Task: estimate the TASK result for orthorhombic PdS2.
Answer: theoretical energy difference ΔEg between the smallest direct and fundamental band gaps in TASK 0.97 eV

Task: estimate the r2SCAN result for ScIr3B2 (space group P-62m).
Answer: imaginary part of the interband dielectric function averaged over 800–2500 nm 15.7, ⟨σ_abs⟩/V over the 700–1350 nm band for a small sphere in H₂O 3.5 μm² per μm³ and ⟨σ_abs⟩/V over the 400–700 nm band for a small sphere in H₂O 10.4 μm² per μm³

Task: estimate the rev-vdW-DF2 result for CF4 phase II.
Answer: crystallographic density Dx 2.18 g/cm³ and decomposition energy (negative if stable) -513 meV atom⁻¹

Q: What does r2SCAN give for orthorhombic Nb6AlC4 (space group Cmcm, No. 63)?
A: The ρph(300 K) along the best-conducting direction (r2SCAN) is 46.72 uOhm cm.

Task: estimate the r2SCAN result for hexagonal AuInO2 (space group P6_3/mmc, No. 194).
Answer: formation enthalpy -1.17 eV atom⁻¹

Task: estimate the r²SCAN+rVV10 result for monoclinic Ag2HgSnSe2S2 (space group C2, No. 5).
Answer: K0 42 GPa

Q: What does r2SCAN give for a (100) slab of monoclinic Hf3SiO8 (space group C2, No. 5)?
A: The surface energy γ is 1.52 J m-2.

Q: What does r²SCAN+U give for triclinic Ca4Y2Al7Cr2SiO24 (space group P1, No. 1)?
A: The crystallographic density Dx is 3.98 g/cm³ and the decomposition energy (negative if stable) is 49 meV atom⁻¹.